First-principles data

| crystal | space group | system | theory | cleaving energy [J m-2] |
|---|---|---|---|---|
| AgP₂F₁₂ | P1̄, triclinic | 2D sheet, N = 2 layers | rVV10 | 0.21 |
| SiSbTe₃ | R3̄, rhombohedral | 2D sheet, N = 4 layers | r2SCAN+D3(BJ) | 0.32 |